Simulation summary

Crystal & Symmetry & Case & measured & Method & Remark & Result \\
\hline
LiHg2In2 & Immm, #71 & - & - & r²SCAN, from the optical spectrum & - & conduction-electron plasma energy 7.64 eV \\
Rb2MoO3(SeO3) & R3m, #160 & - & - & r²SCAN & - & ΔHf -1.76 eV per atom \\
Pd2Ga3 & P-3m1, #164 & - & - & r²SCAN & - & ΔHf -0.54 eV per atom \\
ordered Cs0.5Rb0.5N3 & P4/m, #83 & - & - & r²SCAN & - & mass density 3.10 g cm⁻³; energy relative to competing phases 7 meV atom⁻¹; cohesive energy per atom 3.95 eV per atom \\
BaPb(CO3)2 & Pmm2 & - & - & DD-r²SCANH with spin-orbit coupling & - & DD-r²SCANH direct–fundamental gap difference Eg,dir − Eg 0.33 eV \\
chalcopyrite LiGaTe2 & I-42d & - & band gap 2.31 eV (chalcopyrite) & HSE & - & calculated Eg^dir 2.64 eV \\
BiSbS2I2 & Pmc21, #26 & - & - & r²SCAN+rVV10 & - & ΔHf -0.44 eV per atom \\
Tl2ZnI4 & P21, #4 & - & - & r²SCAN+rVV10 & - & net magnetization 0.00 μB/atom \\
barium iron tantalate & Fm-3m, #225 & - & - & r²SCAN & - & mass density 7.55 g cm⁻³; energy relative to competing phases -32 meV atom⁻¹; cohesive energy per atom 6.30 eV per atom \\
diniobium pentoxide & Pbam, #55 & - & Nb2O5 (H, P2/m): highest zone-centre phonon 995 cm⁻¹ (298 K) & HSE & without LO-TO splitting & highest phonon wavenumber at q = 0 (without LO–TO splitting) 862 1/cm \\
Hg3SbS4Cl & P63mc, #186 & - & - & r²SCAN & - & cell volume per atom 26.2 Å³ per atom \\
Ti4C3N & Pm-3m & - & - & GGA-PBEsol & - & ρ(300 K) 14.6 uOhm cm \\
KCrHfS4 & P2/m & - & - & r²SCAN & - & m*_DOS,e 2.51 m0; effective electron mass mn* in the direction of lowest mass 0.29 m0; heaviest principal electron mass 20.64 m0; vertical energy gap from the conduction band edge to the next band up 0.12 eV; hole density-of-states effective mass 1.91 m0; effective hole mass mh* along the direction of smallest mass 0.38 m0 \\
BaTb2MgO5 & I4/mcm & - & - & r²SCAN & - & cell volume per atom 13.7 Å³ per atom \\
RbGaH4 & F-43m, #216 & - & - & r²SCAN & - & ΔHf -0.24 eV per atom \\
monoclinic KClO3 & P21/m & - & density 2.32 g/cm³ (monoclinic) & vdW-DF3-opt2 & - & mass density 2.43 g cm⁻³ \\
Na5Y4Si4O16F & I-4, #82 & - & - & r²SCAN & - & mass density 3.95 g cm⁻³; energy relative to competing phases 3 meV atom⁻¹; cohesive energy per atom 6.09 eV per atom \\
Rb2CaSnF6 & Fm-3m & - & - & r²SCAN & - & calculated bandgap 4.40 eV \\
Au2Ga2Te & I4/mmm, #139 & wavelength: 633, thickness: 10 & - & GGA-PBEsol & - & smallest principal plasma frequency ħω_p 4.38 eV; middle principal plasma frequency normalised by the highest 1; reflectance (633 nm) 68 %; −Re(ε)/Im(ε) at a wavelength of 633 nm 0.49; L* 86; red–green coordinate a* -1 \\
PaNS & P4/nmm & - & - & r²SCAN+D4 & - & effective mass of electrons 0.87 m0 \\
BaMg2PbSn & P4/nmm, #129 & wavelength: 633, thickness: 10 & - & r²SCAN+rVV10 & - & b* (yellowness/blueness) -7; chroma 7; flat-surface solar absorptance 48 %; luminous transmittance in daylight (10 nm film) 22 %; width of the spectral range with hyperbolic behavior 0.84 eV; polarised reflectance contrast ΔR at 633 nm 16 points \\
platinum cobalt oxide delafossite & - & - & - & r²SCAN & - & mass density 11.61 g cm⁻³; energy relative to competing phases -113 meV atom⁻¹; cohesive energy per atom 5.10 eV per atom; density of states at the Fermi level 0.10 per eV per atom \\
AuAlSe2 & Ibam, #72 & - & - & r²SCAN & - & ΔHf -0.68 eV per atom \\
RbBrF4 & I4/mcm & - & - & G0W0@r²SCAN (with r²SCAN's spin-orbit coupling added) & - & calculated smallest direct gap from G0W0 with spin-orbit coupling 7.75 eV; calculated difference between the direct and fundamental band gaps (G0W0+SOC) 0.09 eV \\